First-principles data

Compound & Space group & Case & Theory & Remark & Density of states N(E) averaged over approximately EF ± 0.2 eV [states/eV per atom] \\
\hline
tetragonal hafnium zirconium niobium nitride HfZrNbN3 & No. 107 & (110) biaxial strain, ε = -2% & DFT-PBEsol & doubtful: the average over energy may be far from the value at the Fermi level itself, and can even change the other way & 0.358 \\
CuGaS2 & P3m1 & -2% biaxial strain in the (10-10) plane & DFT-PBE & doubtful: the average over energy may be far from the value at the Fermi level itself, and can even change the other way & 0.132 \\